Computed values

Within PBE0-D3(BJ)//ωB97X-D3(BJ), the reactant-side complex (gas-phase oxidative addition, RhH(CO)$_3$ + H$_2$S → RhH$_2$(SH)(CO)$_3$) (spin-zero state) (remark: not checked against measurements) is found to have an enthalpy minus the summed enthalpies of the isolated reactants, all at 298 K of -32.0 kJ/mol. the precursor complex for gas-phase conversion of WCl$_5$ and Si(OSiH$_3$)$_3$ into WCl$_4$ and SiCl(OSiH$_3$)$_3$ (triplet; second reactant: a molecular model of an E′ centre, which is a threefold Si with an unpaired electron; surface modeled: silica) was studied in PBE0-D3(BJ)//ωB97X-D3(BJ) (remark: not checked against measurements; strong spin-orbit coupling is left out), where its enthalpy minus the summed enthalpies of the isolated reactants, all at 298 K equals -53.3 kJ/mol. the reactant complex of the gas-phase ligand exchange Ru(Me-amd)2(CO)2 + BCl3 → Ru(Me-amd)Cl(CO)2 + BCl2N(C(CH3)(NCH3))(CH3) (singlet; Me-amd: N,N'-dimethylacetamidinate) was studied in PBE0-D3(BJ)//ωB97X-D3(BJ) (remark: not checked against measurements), where its enthalpy minus the summed enthalpies of the isolated reactants, all at 298 K equals -114.3 kJ/mol. Within r²SCAN-D4//ωB97X-D3(BJ), a reaction intermediate of HfCl$_4$ + BBr$_3$ → HfBrCl$_3$ + BBr$_2$Cl (ligand exchange, gas phase) (total spin 0, having both the existing and the new bonds) (remark: not checked against measurements) is found to have an enthalpy minus the summed enthalpies of the isolated reactants, all at 298 K of -10.1 kJ/mol. Within PBE0-D3(BJ)//ωB97X-D3(BJ), the association complex formed by TaH$_2$F$_3$ and SiH$_4$ in the gas phase before they exchange ligands to yield TaH$_3$F$_2$ and SiH$_3$F (spin-zero state) (remark: not checked against measurements) is found to have an enthalpy minus the summed enthalpies of the isolated reactants, all at 298 K of -36.5 kJ/mol. Within r²SCAN-D4//ωB97X-D3(BJ), the product complex of the gas-phase ligand exchange PtH(CH3)2Cp + AlH3 → PtH2(CH3)Cp + AlH2(CH3) (spin-zero state) (remark: not checked against measurements) is found to have an enthalpy minus the summed enthalpies of the isolated reactants, all at 298 K of -117.5 kJ/mol. Within ωB97M-V//ωB97X-D3(BJ), the reactant complex of the gas-phase protolysis NbH3Cp2 + HI → NbH3CpI + CpH (spin-zero state) (remark: not checked against measurements) is found to have an enthalpy minus the summed enthalpies of the isolated reactants, all at 298 K of -21.8 kJ/mol. Within r²SCAN-D4//ωB97X-D3(BJ), the reactant complex of the gas-phase protolysis Al(CH3CH(CH3)O)(CH3)2 + PH3 → Al(CH3)2(PH2) + CH3CH(CH3)OH (spin-zero state) (remark: not checked against measurements) is found to have an enthalpy minus the summed enthalpies of the isolated reactants, all at 298 K of -40.1 kJ/mol.